First-principles data

When As on O's site in ferroelectric LiTaO3 (R3c) is calculated with hybrid DFT (HSE06) (remark: a further charge may be stable; not checked against measurements), the highest stable charge state is 3 e and the lowest stable charge state is -1 e.

We ran DD-RSH-CAM on a germanium dopant on an arsenic site in cubic In$_3$AlAs$_4$ (P$\bar{4}$3m, #215) (atomically ordered alloy) (remark: this method missed its lab check) and found that its highest stable charge state is 0.00 e and its lowest stable charge state is -1 e.

When a strontium dopant on a germanium site in tetragonal GeSi$_3$ (P$\bar{4}$m2, #115) (atomically ordered alloy) is calculated with hybrid DFT (HSE06) (remark: this method missed its lab check), the highest stable charge state is 1 e.

When a tungsten dopant on an indium site in bixbyite In$_2$O$_3$ (Ia$\bar{3}$, #206) (24d site, 6-fold O coordination, mean distance 2.19 Å) is calculated with r2SCAN with HSE06 band edges (remark: a lower state may be missing; a further charge may be stable), the highest stable charge state is 3 e and the lowest stable charge state is 1 e.

We ran hybrid DFT (HSE06) on N on O's site in MgAl2O4 spinel (Fd-3m) (remark: the carriers may be the host's own; a charge may not be stable; not checked against measurements) and found that its highest stable charge state is 4 e.

When As on Zr's site in ZrSiO4 (I41/amd) is calculated with hybrid DFT (HSE06) (remark: a further charge may be stable; this method missed its lab check), the highest stable charge state is 1 e and the lowest stable charge state is -1 e.

When Cl on Se's site in monoclinic As2Se3 (P21/c) (on the 4e site with 2 As neighbours at a mean 2.41 Å) is calculated with r2SCAN+rVV10 with HSE06 band edges (remark: this method missed its lab check), the highest stable charge state is 1 e and the lowest stable charge state is -1 e.

When In on W's site in 2H-WS2 (P63/mmc) is calculated with r2SCAN+rVV10 with HSE06 band edges (remark: this method missed its lab check), the highest stable charge state is 0.00 e and the lowest stable charge state is -2 e.

We ran r2SCAN with HSE06 band edges on Ta on Ba's site in tetragonal BaTiO3 (P4mm) (remark: the perfect host is probably unstable at 0 K; a further charge may be stable) and found that its highest stable charge state is 3 e and its lowest stable charge state is 1 e.

We ran DD-RSH-CAM on a bismuth dopant on a gallium site in monoclinic Ga$_2$O$_3$ (at the 4i position with 6 O nearest neighbours at 2.00 Å on average) (remark: a further charge may be stable) and found that its highest stable charge state is 2 e and its lowest stable charge state is 0.00 e.

We ran DD-RSH-CAM on a bismuth dopant on a zirconium site in orthorhombic HfZrO$_4$ (Cmmm, #65) (remark: this method missed its lab check) and found that its highest stable charge state is 1 e and its lowest stable charge state is -1 e.

When the silicon interstitial in tellurantimony (Sb$_2$Te$_3$) is calculated with DD-RSH-CAM (remark: a further charge may be stable; a lower state may be missing; this method missed its lab check), the highest stable charge state is 2 e and the lowest stable charge state is 0.00 e.